Calculated properties

| compound | system | method | remark | result |
|---|---|---|---|---|
| the reaction CCCH2CH2CHO* + O* → CCCH2CH2CO* + OH* on Ir(100) | - | harmonic transition-state theory on r²SCAN+rVV10//rev-vdW-DF2 | the same calculation in rev-vdW-DF2 missed its lab check on barriers | log10 of the forward rate constant in s⁻¹ (200 °C, per site at unit coverages) 6.7; log10 of the forward rate constant in s⁻¹ (300 °C, per site at unit coverages) 7.8; log10 of the forward rate constant in s⁻¹ (400 °C, per site at unit coverages) 8.6; log10 of the backward rate constant in s⁻¹ (300 °C, per site at unit coverages) 0.9 |
| Rh(100): cyclo[C(CH2CH3)CH(O)CHCHCH]* → cyclo[C(CHCH3)CH(O)CHCHCH]* + H* | - | harmonic transition-state theory on optB88-vdW//rev-vdW-DF2 | the same calculation in rev-vdW-DF2 missed its lab check on barriers | log10 of the forward rate constant in s⁻¹ (200 °C) 8.6; log10 of the forward rate constant in s⁻¹ (300 °C) 9.3; log10 of the forward rate constant in s⁻¹ (400 °C) 9.9; log10 of the backward rate constant in s⁻¹ (300 °C, per site at unit coverages) 7.1 |
| bond-breaking step RuCl2(CO)3* → RuCl(CO)3* + chlorine adatom on ruthenium (0001) with a preadsorbed CH3 density of 3.9 nm⁻² | 1.02 nm² cell | harmonic transition-state theory on RPBE//rev-vdW-DF2 | it may split as it lands; may be too fast, as any rise to the separated fragments isn't counted | log10 of the forward rate constant in s⁻¹ (200 °C) 10.4; log10 of the forward rate constant in s⁻¹ (300 °C) 10.7; log10 of the forward rate constant in s⁻¹ (400 °C) 10.9 |
| RuH2* + H* → RuH* + H2* on RuAl(110) (Al/Ru termination) | - | harmonic transition-state theory on RPBE//rev-vdW-DF2 | probably too high; only an estimate, as no saddle converged | log10 of the forward rate constant in s⁻¹ (200 °C, per site at unit coverages) 2.3; log10 of the forward rate constant in s⁻¹ (300 °C, per site at unit coverages) 4.8; log10 of the forward rate constant in s⁻¹ (400 °C, per site at unit coverages) 6.5; log10 of the backward rate constant in s⁻¹ (300 °C, per site at unit coverages) 6.3 |
| reaction Mo((CH3)3CN)2(N(CH3)2)2* → Mo((CH3)3CN)(N(CH3)2)2* + (CH3)3CN* on Mo(110) precovered with 2.3 (CH3)3CN per nm² | 1.75 nm² cell | harmonic transition-state theory on RPBE//rev-vdW-DF2 | may be too fast, as any rise to the separated fragments isn't counted; the reactant is unbound in this method, so this means little | log10 of the forward rate constant in s⁻¹ (200 °C) -2.2; log10 of the forward rate constant in s⁻¹ (300 °C) 0.4; log10 of the forward rate constant in s⁻¹ (400 °C) 2.3 |